First-principles data

Task: estimate the DFT-PBE result for SnSO (Pna21).
Answer: computed bandgap energy 0.52 eV

Q: What does DFT-PBE give for the (110) surface of zinc-blende GaN (F-43m) (4.9 Å film)?
A: The computed bandgap energy is 1.34 eV.
In the lab, bulk GaN (zincblende, F-43m) shows a band gap of 3.3 eV (0 K, direct).

Task: estimate the HSE06@PBE result for the (11-20) surface of PbSnSTe (R3m) (4.4 Å film).
Answer: computed bandgap energy 1.77 eV

Q: What does DFT-PBE give for the (11-20) surface plane of PtZnSn2 (P-3m1) (6.6 Å thick)?
A: The computed bandgap energy is 0.00 eV.

Q: What does HSE06@PBE give for a two-dimensional structure of HgGeBr5Cl?
A: The computed bandgap energy is 2.55 eV.

Task: estimate the PBE0@PBE result for K2NaSb (P63mc).
Answer: computed bandgap energy 1.40 eV

Q: What does DFT-HSE06 give for 2H-SnS2 (P-3m1)?
A: The computed bandgap energy is 2.07 eV.
Experiment gives it a band gap of 2.1 eV (n-type).

Q: What does DFT-PBE give for the (010) surface plane of Mg3Zn3SSe5 (Cm) (12.3 Å thick)?
A: The computed bandgap energy is 2.13 eV.

Q: What does DFT-PBE give for a two-dimensional structure of Sn2Ge2TeSe3?
A: The computed bandgap energy is 0.94 eV.

Task: estimate the DFT (LDA) result for Zn2In2S5 (P63mc) (remark: doubtful: the gap is so narrow that the bands may be crossed or inverted).
Answer: computed bandgap energy 0.09 eV
As measured, Zn2In2S5 (P63mc) has an optical gap of 2.65 eV (hexagonal, 77 K, from fundamental absorption edge).

Task: estimate the DFT-PBEsol result for the (010) surface plane of FeNiGe2 (Pmn21) (16.4 Å thick) (remark: doubtful).
Answer: computed bandgap energy 0.00 eV

Q: What does AM05 give for the (010) surface plane of VMoH (Cm) (4.7 Å thick)?
A: The computed bandgap energy is 0.00 eV.